Computed values

[HISS] orthorhombic Ag2SnGeTe4 (space group Fmm2): density of states within about 0.4 eV of the Fermi energy = 0.035 states/eV per atom